{"formula": "cubic zirconium diphosphate", "sg": "Pa-3, no. 205", "case": "electron transport", "xc": "r²SCAN + spin-orbit coupling", "Seebeck coefficient at 900 K (doping 1e+18 per cm³) [μV/K]": -742, "Seebeck coefficient at 900 K (doping 1e+19 per cm³) [μV/K]": -544, "Seebeck coefficient at 900 K (doping 1e+20 per cm³) [μV/K]": -346, "Seebeck coefficient at 900 K (doping 1e+21 per cm³) [μV/K]": -154}
{"formula": "orthorhombic La3AlS6", "sg": "Cmc21, no. 36", "case": "positive charge carriers (holes)", "xc": "HSE06 + spin-orbit coupling", "Seebeck coefficient at 900 K (doping 1e+18 per cm³) [μV/K]": 696, "Seebeck coefficient at 900 K (doping 1e+19 per cm³) [μV/K]": 498, "Seebeck coefficient at 900 K (doping 1e+20 per cm³) [μV/K]": 301, "Seebeck coefficient at 900 K (doping 1e+21 per cm³) [μV/K]": 117}
{"formula": "Sr3LaP3", "sg": "P213", "case": "electrons", "xc": "r²SCAN + spin-orbit coupling", "Seebeck coefficient at 900 K (doping 1e+18 per cm³) [μV/K]": -757, "Seebeck coefficient at 900 K (doping 1e+19 per cm³) [μV/K]": -561, "Seebeck coefficient at 900 K (doping 1e+20 per cm³) [μV/K]": -364, "Seebeck coefficient at 900 K (doping 1e+21 per cm³) [μV/K]": -177}
{"formula": "monoclinic AlTaS4", "sg": "P2/m, no. 10", "case": "electron transport", "xc": "r²SCAN + spin-orbit coupling", "remark": "The undoped crystal's own electrons and holes change the coefficient by 10 μV/K or more up to 10¹⁸ per cm³ at 300 K, up to 10¹⁹ at 600 K and up to 10²⁰ at 900 K, and the second set's often at heavier doping and lower temperature too. Those values hang on the gap, and on giving electrons and holes the same relaxation time. r2SCAN usually makes a gap too narrow. HSE06 gives these bands a gap of 0.55 eV", "Seebeck coefficient at 900 K (doping 1e+18 per cm³) [μV/K]": -89, "Seebeck coefficient at 900 K (doping 1e+19 per cm³) [μV/K]": -109, "Seebeck coefficient at 900 K (doping 1e+20 per cm³) [μV/K]": -181, "Seebeck coefficient at 900 K (doping 1e+21 per cm³) [μV/K]": -74}